First-principles data

VO(PO4) (#135) | r2SCAN shifted to the HSE06 gap | direct absorption edge (α = 1 μm⁻¹): 3.63 eV | calculated absorption onset relative to the band gap: 0.21 eV | direct absorption edge (α = 10 μm⁻¹): 3.79 eV | direct-transition absorption coefficient α(589 nm): 0.00 per μm | ideal solar cell efficiency for a 0.5 μm thick absorber with direct absorption only: 0.9 %
Rb2Na3InO4 (Pnnm) | r²SCAN | electron band mass: 0.38 m_e
Ca2LaNi2 (#15) | r²SCAN | ρλ product along the least favorable axis: 36.1 ×10⁻¹⁶ Ω m²
YZrPd4Al2 (#187) | r²SCAN | Re(ε) at 633 nm: -0.13 | ε″(633 nm): 9.4
BaLaIr (R-3m) | r2SCAN+rVV10 | n(Ir 5d) per atom summed over filled states: 8.3 | Ir 5d-band center vs. EF (occupied states): -2.29 eV
V2O5 (#12) | GW (G0W0 from r2SCAN) | calculated VBM–CBM gap: 3.3 eV [lab value: V2O5 (Pmmn): band gap 2.2 eV (indirect)]
BaSrBiInO6 (#216) | r2SCAN + SOC | r2SCAN+SOC band gap: 0.32 eV
Sc5Cu4Ag (#123) | r²SCAN | reflectance at 450 nm: 30 % | reflectance at 550 nm: 37 % | reflectance at 633 nm: 48 % | reflectance at 650 nm: 51 %